Relaxed structures from a DFT study of interstitial K in MgZn3Se4 (P-43m)

They can include metastable forms and reference structures, such as a clean host or a free molecule. Learned potentials proposed many of the starting structures, and made any amorphous part.

A periodic cell (KMg6Se24Zn18, charge +1), relaxed in r2SCAN with forces of up to 0.10 eV/Å left:
49
Lattice="-5.7376 -5.7376 5.7376 -5.7376 5.7376 5.7376 -5.7376 0 -11.4751" pbc="T T T"
Se -7.211 -1.447 -9.975
Se -7.235 1.492 -7.201
Zn -8.802 -2.698 -5.898
Mg -5.763 0.072 -5.72
Zn -8.641 2.871 -5.739
Se -10.094 -4.281 -4.276
Se -7.207 -1.395 -4.266
Se -10.022 1.487 -4.26
Zn -11.551 -2.88 -2.9
Zn -8.593 0.061 -2.88
Zn -2.84 0.055 -2.875
Zn -11.521 2.84 -2.886
Zn -5.733 2.868 -2.845
Zn -5.565 -2.706 -2.675
Se -9.897 -1.587 -1.595
Se -12.979 1.448 -1.503
Se -7.214 1.492 -1.456
Se -7.194 -4.281 -1.386
Se -4.176 -1.342 -1.342
Se -10.123 4.161 -1.338
Mg -11.301 -0.189 -0.172
Zn -8.59 -2.879 0.049
Mg -0.05 -0.012 -0.025
Mg -5.771 0.06 0.05
Zn -8.567 2.85 0.061
K -12.906 1.426 1.429
Se -10.012 -4.25 1.486
Se -12.95 -1.507 1.473
Se -7.227 -1.44 1.474
Se -9.974 1.453 1.5
Se -4.287 1.521 1.475
Se -7.213 4.283 1.501
Zn -5.783 -2.872 2.839
Zn -2.871 0.065 2.832
Zn -8.599 -0.012 2.92
Zn -5.753 2.88 2.898
Zn -14.53 -0.17 3.049
Se -4.389 -1.338 4.173
Se -7.211 -4.232 4.278
Se -10.024 -1.459 4.282
Se -7.234 1.499 4.287
Se -4.29 4.277 4.285
Zn -8.626 -2.852 5.734
Mg -11.457 -0.018 5.786
Mg -5.791 0.054 5.771
Zn -8.587 2.862 5.803
Se -7.235 -1.451 7.199
Se -10.02 1.483 7.227
Zn -8.651 -0.023 8.596

A periodic cell (KMg6Se24Zn18, charge -1), relaxed in r2SCAN with forces of up to 0.20 eV/Å left:
49
Lattice="-5.7376 -5.7376 5.7376 -5.7376 5.7376 5.7376 -5.7376 0 -11.4751" pbc="T T T"
Se -7.114 1.388 -7.358
Zn -8.54 -2.802 -5.891
Zn -8.455 2.767 -5.854
Mg -11.398 -0.019 -5.735
Mg -5.794 -0.025 -5.694
Se -10.217 -3.969 -4.488
Se -9.983 1.529 -4.306
Se -7.313 -1.343 -4.179
Zn -5.66 2.72 -2.959
K -9.272 5.021 -2.987
Zn -11.506 -2.707 -2.88
Zn -2.818 -0.051 -2.94
Zn -11.64 2.703 -2.936
Zn -8.682 0.078 -2.804
Se -13.162 1.335 -1.708
Se -4.238 -1.444 -1.509
Se -7.194 1.496 -1.458
Se -7.293 -4.186 -1.426
Se -10.093 -1.326 -1.418
Se -10.585 3.59 -0.9
Zn -8.651 -2.767 -0.016
Mg -5.73 -0.002 -0.043
Mg -11.547 0.264 0.051
Zn -8.558 2.762 0.132
Se -12.665 -1.735 1.228
Se -9.912 -4.36 1.385
Se -4.248 1.459 1.407
Se -7.128 4.254 1.44
Se -7.183 -1.444 1.452
Zn -13.257 1.396 1.665
Se -9.838 1.363 1.666
Zn -2.821 -0.007 2.733
Zn -5.705 -2.846 2.79
Zn -5.712 2.821 2.845
Zn -11.447 2.85 2.858
Zn -8.512 -0.1 2.995
Se -4.232 -1.404 4.143
Se -7.215 -4.242 4.15
Se -10.028 -1.544 4.247
Se -7.132 1.453 4.304
Se -4.272 4.202 4.258
Mg -5.735 -5.654 5.599
Mg -11.524 0.017 5.606
Zn -8.597 -2.897 5.679
Zn -8.571 2.887 5.673
Se -7.267 -1.436 7.115
Se -10.06 1.495 7.066
Se -7.134 4.291 7.105
Zn -8.8 -0.091 8.432

A periodic cell (KMg6Se24Zn18, atomic moments summing to 0.6 μB), relaxed in r2SCAN with forces of up to 0.13 eV/Å left:
49
Lattice="-5.7376 -5.7376 5.7376 -5.7376 5.7376 5.7376 -5.7376 0 -11.4751" pbc="T T T"
Se -7.11 1.398 -7.317
Zn -8.61 -2.732 -5.975
Zn -8.461 2.848 -5.859
Mg -5.817 -0.067 -5.669
Mg -11.414 0.026 -5.734
Se -10.101 -4.043 -4.479
Se -9.958 1.548 -4.305
Se -12.862 4.279 -4.339
Se -7.325 -1.447 -4.182
Zn -2.814 0 -2.95
Zn -11.481 -2.763 -2.893
Zn -11.65 2.674 -2.912
Zn -8.662 0.058 -2.837
K -9.281 4.988 -2.815
Se -13.191 1.325 -1.634
Se -7.24 -4.205 -1.486
Se -10.064 -1.365 -1.465
Se -4.208 -1.401 -1.491
Se -7.203 1.522 -1.512
Se -10.655 3.505 -0.836
Mg -5.747 0.031 -0.057
Mg -11.447 0.268 -0.05
Zn -8.653 -2.794 -0.049
Zn -8.578 2.731 0.133
Se -12.723 -1.534 1.231
Se -9.965 -4.322 1.378
Se -7.194 -1.46 1.408
Se -4.245 1.462 1.404
Se -7.165 4.253 1.422
Se -9.885 1.343 1.682
Zn -13.347 1.397 1.754
Zn -2.812 0.01 2.739
Zn -11.43 -2.894 2.753
Zn -5.714 -2.854 2.764
Zn -5.736 2.81 2.82
Zn -11.364 2.9 2.904
Zn -8.513 -0.13 2.98
Se -4.283 -1.364 4.119
Se -7.176 -4.248 4.168
Se -4.281 4.185 4.222
Se -10.006 -1.553 4.257
Se -7.162 1.454 4.279
Mg -11.494 -0.014 5.62
Zn -8.573 -2.913 5.687
Zn -8.562 2.886 5.683
Se -7.222 -1.457 7.124
Se -10.041 1.481 7.072
Zn -8.779 -0.113 8.44
Mg -11.448 0.028 11.341

A periodic cell (KMg6Se24Zn18, atomic moments summing to 0.6 μB), relaxed in r2SCAN with forces of up to 0.11 eV/Å left:
49
Lattice="-5.7376 -5.7376 5.7376 -5.7376 5.7376 5.7376 -5.7376 0 -11.4751" pbc="T T T"
Zn -8.545 -0.007 -8.639
Se -7.092 1.429 -7.286
Se -9.956 -1.449 -7.203
Zn -8.343 -2.849 -5.991
Zn -8.478 2.856 -5.774
Mg -5.729 -0.009 -5.703
Se -9.9 1.478 -4.354
Se -7.258 -1.454 -4.247
K -10.474 -3.008 -3.481
Zn -11.292 3.005 -3.07
Zn -5.741 -2.809 -2.841
Zn -2.761 -0.028 -2.843
Zn -8.608 0.069 -2.787
Zn -5.566 2.703 -2.753
Zn -12.57 -1.739 -1.841
Se -12.735 1.591 -1.783
Se -7.244 -4.204 -1.467
Se -4.233 -1.443 -1.475
Se -9.963 4.308 -1.481
Se -7.168 1.454 -1.39
Se -9.982 -1.195 -1.192
Mg -5.732 -0.063 0.021
Zn -8.635 2.857 0.005
Zn -8.641 -2.815 0.061
Mg -11.788 0.144 0.133
Se -14.855 0.768 0.74
Se -4.217 1.402 1.409
Se -7.186 4.257 1.424
Se -9.915 -4.352 1.491
Se -7.21 -1.454 1.525
Se -10.086 1.517 1.488
Se -12.749 -1.718 1.611
Zn -5.738 2.784 2.73
Zn -8.664 0.025 2.849
Zn -5.713 -2.823 2.882
Zn -14.136 -0.153 2.891
Se -4.231 4.119 4.069
Se -7.213 1.486 4.205
Se -7.118 -4.256 4.293
Se -9.974 -1.464 4.301
Zn -8.581 -2.879 5.739
Mg -11.486 0.033 5.709
Mg -5.716 0.082 5.678
Zn -8.559 2.898 5.703
Se -7.235 -1.359 7.116
Se -7.127 4.344 7.096
Se -10.031 1.549 7.157
Zn -8.645 0.106 8.54
Mg -11.312 -0.097 11.301

A periodic cell (KMg6Se24Zn18, atomic moments summing to 0.6 μB), relaxed in r2SCAN with forces of up to 0.22 eV/Å left:
49
Lattice="-5.7376 -5.7376 5.7376 -5.7376 5.7376 5.7376 -5.7376 0 -11.4751" pbc="T T T"
Zn -8.573 -0.045 -8.631
Se -9.993 -1.485 -7.216
Se -7.16 1.369 -7.221
Zn -8.445 -2.878 -5.946
Zn -8.537 2.83 -5.763
Mg -5.795 -0.067 -5.646
Se -12.888 -1.488 -4.307
Se -9.954 1.461 -4.327
Se -7.33 -1.506 -4.195
Se -4.222 1.349 -4.225
K -10.398 -3.32 -3.132
Zn -11.345 2.976 -3.042
Zn -5.789 -2.85 -2.8
Zn -2.806 -0.077 -2.83
Zn -8.672 0.054 -2.77
Zn -5.59 2.662 -2.704
Zn -12.536 -1.773 -1.797
Se -12.798 1.578 -1.758
Se -7.312 -4.245 -1.433
Se -4.271 -1.487 -1.449
Se -7.209 1.416 -1.363
Se -10.015 4.274 -1.444
Se -10.035 -1.175 -1.138
Mg -5.761 -0.094 0.042
Zn -8.684 2.807 0.036
Zn -8.69 -2.816 0.109
Mg -11.9 0.152 0.185
Se -14.872 0.716 0.766
Se -4.238 1.371 1.419
Se -7.225 4.204 1.447
Se -7.23 -1.489 1.549
Se -10.136 1.477 1.53
Se -12.77 -1.78 1.629
Zn -5.769 2.728 2.756
Zn -5.729 -2.885 2.885
Zn -14.142 -0.26 2.918
Zn -8.695 -0.019 2.878
Se -4.262 4.087 4.07
Se -7.239 1.432 4.242
Se -7.149 -4.307 4.286
Se -9.989 -1.509 4.345
Mg -11.531 -0.012 5.73
Mg -5.726 0.018 5.708
Zn -8.587 2.86 5.725
Zn -8.565 -2.924 5.767
Se -7.151 4.324 7.101
Se -10.039 1.479 7.168
Zn -8.617 0.019 8.523
Mg -11.335 -0.122 11.3

A periodic cell (KMg6Se24Zn18, charge -1), relaxed in r2SCAN with forces of up to 0.13 eV/Å left:
49
Lattice="-5.7376 -5.7376 5.7376 -5.7376 5.7376 5.7376 -5.7376 0 -11.4751" pbc="T T T"
Mg -5.76 0.03 -11.422
Se -7.254 -1.391 -9.944
Se -7.273 1.452 -7.218
Se -10.035 -1.385 -7.06
Zn -8.603 2.988 -5.934
Zn -8.627 -2.803 -5.703
Mg -5.83 0.042 -5.681
Mg -11.563 0.047 -5.595
Se -10.036 1.747 -4.427
Se -9.924 -4.323 -4.319
Se -7.223 -1.457 -4.182
Se -4.226 1.306 -4.093
Zn -8.683 0.278 -3.084
Zn -11.497 2.933 -2.849
Zn -2.876 -0.089 -2.697
Zn -10.8 -3.302 -2.181
Se -10.529 -0.897 -2.084
Se -7.187 1.466 -1.466
Se -13.006 1.613 -1.459
Se -9.951 4.311 -1.448
Se -4.371 -1.482 -1.339
K -7.98 -1.823 -0.922
Zn -9.292 -4.412 -0.777
Mg -11.491 0.124 -0.055
Zn -8.559 2.892 -0.009
Mg -5.675 0.137 0.188
Se -12.803 -1.572 1.317
Se -9.923 1.463 1.447
Se -4.229 1.596 1.543
Se -7.221 4.263 1.538
Se -7.033 -1.274 1.774
Zn -14.233 -0.15 2.632
Zn -11.365 2.835 2.812
Zn -11.417 -2.904 2.857
Zn -2.954 0.017 2.926
Zn -5.731 -2.827 3.042
Zn -8.557 0.072 3.01
Zn -5.746 2.896 2.953
Se -12.668 1.137 4.089
Se -7.228 -4.276 4.342
Se -10.005 -1.48 4.259
Se -7.237 1.589 4.401
Zn -8.582 -2.766 5.741
Mg -11.377 -0.08 5.862
Zn -8.655 2.927 5.855
Se -7.269 -1.475 7.214
Se -10.06 1.544 7.286
Zn -8.558 0.052 8.535
Se -10.042 -1.326 9.963

A periodic cell (KMg6Se24Zn18, charge -1), relaxed in r2SCAN with forces of up to 0.11 eV/Å left:
49
Lattice="-5.7376 -5.7376 5.7376 -5.7376 5.7376 5.7376 -5.7376 0 -11.4751" pbc="T T T"
Mg -5.801 -0.093 -11.301
Zn -8.574 0.071 -8.578
Se -7.144 1.515 -7.183
Se -9.9 -1.35 -7.015
Zn -8.571 -2.877 -5.716
Mg -5.694 0.009 -5.725
Mg -11.442 0.097 -5.669
Zn -8.582 2.867 -5.701
Se -9.999 -4.288 -4.267
Se -12.897 -1.484 -4.295
Se -7.183 -1.461 -4.283
Se -9.92 1.473 -4.187
Se -12.831 4.122 -4.056
Zn -11.451 -2.87 -2.905
Zn -14.323 -0.081 -2.858
Zn -3.033 -0.135 -2.891
Zn -8.491 0.008 -2.825
Zn -11.378 2.773 -2.713
Se -4.395 -1.688 -1.637
Se -10.004 -1.461 -1.558
Se -7.24 -4.336 -1.457
Se -12.943 1.397 -1.413
Se -7.061 1.466 -1.443
Se -9.942 4.242 -1.39
Se -15.742 -1.419 -1.339
Se -2.206 0.814 -0.791
Zn -8.609 -2.811 -0.066
Mg -11.439 -0.067 -0.018
Mg -5.414 0.015 0.005
Zn -8.508 2.824 0.021
Se -7.373 -1.187 1.183
Se -10.045 1.477 1.395
Se -9.96 -4.233 1.454
Se -12.919 -1.465 1.49
Se -7.214 4.314 1.49
Se -4.406 1.67 1.737
Zn -4.417 -1.662 1.776
Zn -8.612 0.085 2.798
Zn -11.595 2.738 2.78
Zn -11.444 -2.862 2.86
Zn -14.368 -0.043 2.881
Zn -5.862 3.015 3.065
K -6.511 -3.049 3.318
Se -9.937 -1.468 4.22
Se -7.262 1.488 4.347
Mg -11.42 -0.041 5.72
Zn -8.685 2.892 5.797
Zn -8.781 -2.83 5.92
Se -9.986 1.317 7.254

A periodic cell (KMg6Se24Zn18, atomic moments summing to 0.6 μB), relaxed in r2SCAN with forces of up to 0.12 eV/Å left:
49
Lattice="-5.7376 -5.7376 5.7376 -5.7376 5.7376 5.7376 -5.7376 0 -11.4751" pbc="T T T"
Se -7.223 -1.419 -9.919
Zn -8.628 -0.004 -8.51
Se -7.206 1.456 -7.171
Se -9.912 -1.475 -7.044
Zn -8.619 2.887 -5.808
Mg -5.704 0.001 -5.659
Zn -8.542 -2.879 -5.642
Se -10.018 -4.3 -4.29
Se -10.043 1.558 -4.321
Se -7.17 -1.472 -4.176
Zn -11.622 -2.911 -3.001
Zn -8.702 0.098 -2.97
Zn -2.902 0.001 -2.855
Zn -5.716 2.839 -2.887
Zn -11.519 2.844 -2.831
Se -10.228 -1.388 -1.681
Se -15.753 -1.402 -1.454
Se -7.161 1.42 -1.453
Se -4.322 -1.428 -1.406
Se -12.963 1.464 -1.427
Se -10.025 4.186 -1.43
Zn -9.601 -3.886 -1.072
K -7.489 -1.769 -0.712
Mg -11.503 -0.021 0.021
Mg -0.046 -0.002 0.018
Zn -8.557 2.826 -0.016
Mg -5.508 0.259 0.207
Se -12.942 -1.553 1.428
Se -9.925 1.398 1.436
Se -9.932 -4.217 1.491
Se -7.239 4.26 1.494
Se -4.103 1.68 1.62
Se -6.801 -1.059 1.966
Zn -14.413 -0.173 2.778
Zn -11.358 2.759 2.797
Zn -5.775 2.926 2.94
Zn -5.668 -2.861 3.035
Zn -8.589 0.078 3.04
Se -12.849 1.216 4.068
Se -7.23 -4.267 4.299
Se -10.036 -1.459 4.28
Se -7.251 1.632 4.402
Zn -8.567 -2.772 5.699
Mg -5.744 0.058 5.695
Mg -11.48 -0.023 5.796
Zn -8.648 2.972 5.849
Se -7.23 -1.371 7.159
Se -10.051 1.513 7.245
Zn -8.63 0.043 8.608

A periodic cell (KMg6Se24Zn18, charge +1), relaxed in r2SCAN:
49
Lattice="-5.7376 -5.7376 5.7376 -5.7376 5.7376 5.7376 -5.7376 0 -11.4751" pbc="T T T"
Se -7.175 -1.411 -9.971
Zn -8.599 -0.008 -8.562
Se -10.002 -1.445 -7.156
Se -7.203 1.434 -7.156
Mg -5.756 -0.109 -5.773
Zn -8.683 2.821 -5.797
Mg -11.449 -5.721 -5.725
Zn -8.64 -2.84 -5.686
Mg -11.44 -0.011 -5.659
Se -4.259 1.309 -4.292
Se -9.985 -4.279 -4.231
Se -12.854 -1.47 -4.158
Se -7.211 -1.485 -4.218
Se -9.973 1.455 -4.215
Zn -6.209 2.325 -3.137
Zn -14.321 0.004 -2.873
Zn -11.451 2.896 -2.9
Zn -11.462 -2.937 -2.804
Zn -8.662 -0.083 -2.828
Zn -2.831 -0.038 -2.779
Se -15.716 -1.425 -1.469
Se -13.001 1.584 -1.517
Se -9.975 4.223 -1.465
Se -10.007 -1.532 -1.408
Se -4.243 -1.491 -1.429
Se -7.297 1.337 -1.33
Zn -8.371 -2.992 -0.11
Mg -11.572 0.164 -0.129
Mg -5.64 -0.017 0.064
Zn -8.603 2.913 0.067
Se -13.032 -1.507 1.413
Se -7.108 -1.479 1.524
Se -9.958 1.494 1.521
Se -4.211 1.48 1.506
Se -7.184 4.287 1.497
K -10.07 -1.49 1.645
Zn -5.652 2.929 2.836
Zn -5.685 -2.886 2.941
Zn -14.37 -0.038 2.884
Zn -11.432 2.891 2.877
Zn -8.39 0.144 3.214
Se -12.826 1.354 4.208
Se -7.184 -4.266 4.302
Se -7.03 1.636 4.409
Se -9.833 -1.404 4.494
Zn -8.487 -2.858 5.849
Mg -11.39 -0.001 5.824
Zn -8.581 2.923 5.827
Se -9.968 1.507 7.256

A periodic cell (KMg6Se24Zn18, charge +1), relaxed in r2SCAN:
49
Lattice="-5.7376 -5.7376 5.7376 -5.7376 5.7376 5.7376 -5.7376 0 -11.4751" pbc="T T T"
Se -7.188 -1.454 -9.979
Zn -8.583 -0.021 -8.56
Se -10.007 -1.479 -7.196
Se -7.195 1.413 -7.12
Zn -8.657 3.027 -5.867
Zn -8.638 -2.961 -5.82
Mg -5.506 -0.117 -5.848
Mg -11.493 -5.702 -5.697
Se -7.184 -1.615 -4.357
Se -10.136 1.43 -4.36
Se -10.005 -4.26 -4.237
Se -12.883 -1.47 -4.205
K -7.215 1.335 -3.977
Zn -9.198 -0.628 -3.32
Zn -11.506 2.85 -2.863
Zn -11.527 -2.952 -2.808
Zn -2.84 0.055 -2.781
Se -9.883 4.171 -1.559
Se -7.178 -4.272 -1.455
Se -4.269 -1.428 -1.452
Se -12.923 1.436 -1.484
Se -10.061 -1.581 -1.369
Se -6.959 1.689 -1.157
Mg -11.429 0.067 0.02
Zn -8.504 -2.9 0.055
Mg -5.628 0.032 0.111
Zn -8.506 2.967 0.121
Se -9.947 -4.227 1.527
Se -12.875 -1.416 1.49
Se -7.166 -1.446 1.488
Se -9.966 1.529 1.474
Se -4.178 1.508 1.568
Se -7.165 4.396 1.56
Zn -8.511 0.103 2.823
Zn -5.73 -2.87 2.882
Zn -14.3 0.029 2.851
Zn -11.435 2.852 2.928
Zn -5.708 2.916 2.855
Zn -11.239 -2.639 3.182
Se -7.185 1.572 4.246
Se -7.187 -4.217 4.323
Se -9.784 -1.264 4.408
Mg -5.849 -0.03 5.627
Zn -8.596 2.926 5.736
Zn -8.543 -2.859 5.822
Mg -11.44 0.065 5.797
Se -9.964 1.533 7.222
Zn -8.576 0.033 8.561
Se -10.029 -1.358 9.973

A periodic cell (KMg6Se24Zn18, atomic moments summing to 0.6 μB), relaxed in r2SCAN with forces of up to 0.15 eV/Å left:
49
Lattice="-5.7376 -5.7376 5.7376 -5.7376 5.7376 5.7376 -5.7376 0 -11.4751" pbc="T T T"
Se -7.141 1.417 -7.292
Zn -8.634 -2.794 -5.916
Zn -8.497 2.894 -5.854
Mg -5.859 -0.081 -5.671
Mg -11.417 0.029 -5.737
Se -10.073 -4.148 -4.397
Se -9.973 1.572 -4.318
Se -7.356 -1.438 -4.174
Zn -2.82 0.011 -2.961
Zn -11.475 -2.792 -2.889
Zn -11.666 2.711 -2.945
Zn -8.678 0.094 -2.847
K -9.076 4.978 -2.54
Se -13.208 1.33 -1.665
Se -7.183 -4.156 -1.483
Se -10.06 -1.361 -1.48
Se -4.211 -1.386 -1.509
Se -7.21 1.554 -1.53
Se -10.711 3.456 -0.821
Zn -8.651 -2.781 -0.058
Mg -5.758 0.041 -0.08
Mg -11.419 0.326 -0.11
Zn -8.594 2.723 0.141
Se -12.727 -1.475 1.208
Se -9.973 -4.326 1.343
Se -7.184 -1.46 1.407
Se -4.254 1.457 1.394
Se -7.177 4.267 1.398
Zn -13.296 1.291 1.747
Se -9.877 1.334 1.686
Zn -11.426 -2.878 2.71
Zn -5.703 -2.863 2.766
Zn -2.84 0.016 2.769
Zn -5.751 2.81 2.793
Zn -11.362 2.939 2.853
Zn -8.5 -0.138 2.986
Se -7.167 -4.26 4.167
Se -10.007 -1.563 4.245
Se -4.282 -1.395 4.152
Se -4.303 4.191 4.193
Se -7.164 1.459 4.273
Mg -11.475 -0.006 5.613
Zn -8.57 -2.92 5.676
Zn -8.581 2.891 5.67
Se -7.206 -1.48 7.117
Se -10.035 1.476 7.067
Se -7.17 4.293 7.131
Zn -8.769 -0.131 8.419
Mg -11.442 0.01 11.362

A periodic cell (KMg6Se24Zn18, atomic moments summing to 0.6 μB), relaxed in r2SCAN with forces of up to 0.16 eV/Å left:
49
Lattice="-5.7376 -5.7376 5.7376 -5.7376 5.7376 5.7376 -5.7376 0 -11.4751" pbc="T T T"
Zn -8.508 -0.015 -8.574
Se -7.116 1.485 -7.198
Se -9.999 4.251 -7.157
Zn -8.597 -2.863 -5.784
Mg -5.473 0.064 -5.84
Mg -11.456 -5.722 -5.716
Zn -8.566 2.84 -5.732
Se -7.235 -1.291 -4.501
Se -9.981 -4.237 -4.263
Se -10.038 1.444 -4.333
Se -12.929 4.25 -4.282
Se -4.471 1.513 -3.962
Zn -4.692 -1.842 -3.85
Zn -8.617 0.051 -2.958
Zn -11.465 -2.845 -2.881
Zn -2.75 0.072 -2.86
Zn -11.602 2.713 -2.933
Zn -5.907 2.952 -2.666
K -6.801 -2.566 -1.86
Se -10.136 4.016 -1.574
Se -9.982 -1.463 -1.464
Se -13.022 1.379 -1.481
Se -4.107 -1.326 -1.356
Se -7.293 1.421 -1.37
Se -7.984 -4.911 -0.812
Mg -11.497 -0.006 0.005
Mg -5.674 0.094 0.088
Zn -8.713 2.805 0.08
Zn -8.927 -2.888 0.281
Se -7.226 -1.475 1.438
Se -12.975 -1.464 1.499
Se -10.126 1.401 1.603
Se -4.195 1.478 1.554
Se -7.178 4.109 1.615
Zn -5.716 -2.839 2.835
Zn -14.505 -0.132 2.852
Zn -8.632 -0.038 2.896
Zn -5.697 2.784 2.992
Se -4.246 -1.468 4.217
Se -7.138 -4.2 4.285
Se -7.213 1.387 4.307
Se -10.042 -1.448 4.354
Mg -5.723 -0.077 5.721
Zn -8.568 2.833 5.742
Zn -8.607 -2.871 5.755
Mg -11.577 -0.094 5.846
Se -7.215 -1.468 7.214
Se -10.05 1.461 7.163
Zn -8.683 -0.043 8.578

A periodic cell (KMg6Se24Zn18, charge -1), relaxed in r2SCAN with forces of up to 0.12 eV/Å left:
49
Lattice="-5.7376 -5.7376 5.7376 -5.7376 5.7376 5.7376 -5.7376 0 -11.4751" pbc="T T T"
Se -7.049 -1.313 -10.115
Zn -8.459 0.094 -8.736
Se -9.818 -1.344 -7.371
Se -7.162 1.536 -7.226
Se -10.21 4.006 -6.993
Mg -11.324 -0.023 -5.854
Mg -11.327 -5.444 -5.849
Mg -5.755 -0.018 -5.8
Zn -8.666 2.776 -5.672
Zn -8.606 -2.837 -5.648
Se -12.258 -2.173 -4.925
Se -7.176 -1.423 -4.216
Se -10.018 1.388 -4.179
Se -9.73 -4.408 -4.077
Zn -2.92 -0.118 -3.058
K -13.809 -0.695 -3.026
Zn -11.254 -3.013 -2.854
Zn -5.694 2.822 -2.89
Zn -11.388 3.015 -2.924
Zn -8.58 -0.013 -2.8
Zn -15.389 1.423 -1.756
Se -4.251 -1.448 -1.512
Se -7.156 1.449 -1.461
Se -7.101 -4.258 -1.384
Se -9.998 -1.452 -1.424
Se -12.711 1.706 -1.371
Se -9.898 4.279 -1.426
Zn -8.58 -2.869 0.009
Mg -5.679 -0.002 0.006
Mg -11.449 0.056 0.047
Zn -8.559 2.821 0.002
Se -10.024 -4.29 1.385
Se -12.879 -1.535 1.445
Se -4.222 1.515 1.416
Se -7.13 4.183 1.436
Se -7.204 -1.431 1.46
Se -9.964 1.474 1.511
Zn -5.744 -2.865 2.84
Zn -8.62 -0.035 2.894
Zn -5.753 2.744 2.929
Zn -11.453 2.868 2.886
Zn -14.11 -0.102 2.996
Se -7.332 -4.389 4.008
Se -10.022 -1.481 4.264
Se -7.244 1.383 4.31
Zn -8.581 -2.988 5.546
Zn -8.491 3.005 5.694
Mg -11.385 0.019 5.818
Se -9.906 1.61 7.085

A periodic cell (KMg6Se24Zn18, charge -1), relaxed in r2SCAN with forces of up to 0.10 eV/Å left:
49
Lattice="-5.7376 -5.7376 5.7376 -5.7376 5.7376 5.7376 -5.7376 0 -11.4751" pbc="T T T"
Zn -8.513 0.069 -8.674
Se -7.162 1.462 -7.181
Zn -9.027 -3.481 -6.275
Mg -11.299 -0.042 -5.8
Mg -5.789 -0.131 -5.705
Zn -8.619 2.8 -5.708
Mg -11.386 -5.695 -5.635
Se -12.875 4.278 -4.263
Se -7.292 -1.43 -4.18
Se -10.005 1.458 -4.187
Se -9.848 -4.391 -4.101
Zn -2.853 -0.058 -2.991
Zn -11.351 -3.002 -2.855
Zn -5.743 -2.726 -2.884
Zn -5.696 2.819 -2.923
Zn -8.536 0.023 -2.793
Zn -11.328 3.012 -2.82
K -13.319 -0.18 -2.631
Se -4.194 -1.423 -1.471
Se -7.096 -4.207 -1.436
Se -10.059 -1.421 -1.446
Se -7.161 1.516 -1.437
Se -9.815 4.375 -1.427
Se -12.398 2.055 -0.905
Zn -8.648 -2.89 -0.06
Mg -5.698 0.011 -0.031
Zn -8.577 2.866 0.03
Mg -11.305 0.089 0.187
Se -10.004 -4.315 1.4
Se -12.87 -1.498 1.424
Se -7.284 -1.397 1.373
Se -4.213 1.47 1.398
Se -7.119 4.219 1.453
Se -9.876 1.543 1.641
Zn -5.754 -2.679 2.705
Zn -14.108 -0.017 2.928
Zn -8.564 -0.012 2.944
Zn -5.733 2.749 2.862
Se -7.156 -4.368 4.067
Se -4.187 -1.384 4.086
Se -9.977 -1.528 4.232
Se -7.162 1.402 4.33
Se -4.376 4.08 4.323
Zn -8.557 -2.98 5.595
Mg -11.437 -0.045 5.695
Zn -8.504 2.932 5.691
Se -6.756 -1.952 6.753
Se -10.028 1.546 7.024
Zn -10.184 0.907 9.395

A periodic cell (KMg6Se24Zn18, charge -1), relaxed in r2SCAN:
49
Lattice="-5.7376 -5.7376 5.7376 -5.7376 5.7376 5.7376 -5.7376 0 -11.4751" pbc="T T T"
Se -7.134 1.389 -7.356
Zn -8.555 -2.809 -5.895
Zn -8.492 2.769 -5.86
Mg -11.408 -0.016 -5.736
Mg -5.827 -0.026 -5.686
Se -10.18 -4.027 -4.452
Se -9.995 1.527 -4.309
Se -7.335 -1.343 -4.176
Zn -5.679 2.765 -2.985
Zn -11.502 -2.731 -2.89
Zn -2.813 -0.032 -2.947
Zn -11.643 2.712 -2.945
Zn -8.691 0.087 -2.803
K -9.116 5.076 -2.769
Se -13.169 1.333 -1.711
Se -4.232 -1.433 -1.526
Se -7.2 1.516 -1.475
Se -7.244 -4.135 -1.411
Se -10.099 -1.33 -1.429
Se -10.637 3.557 -0.874
Mg -5.743 -0.001 -0.064
Zn -8.658 -2.754 -0.014
Mg -11.547 0.278 0.034
Zn -8.58 2.743 0.137
Se -12.703 -1.712 1.202
Se -9.929 -4.35 1.379
Se -4.257 1.453 1.395
Se -7.144 4.254 1.42
Se -7.175 -1.449 1.451
Se -9.827 1.337 1.668
Zn -13.237 1.407 1.662
Zn -2.831 -0.008 2.733
Zn -5.698 -2.857 2.787
Zn -5.722 2.822 2.826
Zn -11.423 2.861 2.817
Zn -8.496 -0.116 3.003
Se -4.244 -1.406 4.149
Se -7.191 -4.259 4.158
Se -10.027 -1.548 4.246
Se -4.274 4.2 4.229
Se -7.135 1.456 4.296
Mg -11.512 0.019 5.609
Zn -8.592 -2.914 5.667
Zn -8.578 2.889 5.664
Se -7.261 -1.455 7.107
Se -10.052 1.491 7.061
Se -7.15 4.285 7.103
Zn -8.787 -0.094 8.421
Mg -11.448 0.054 11.357
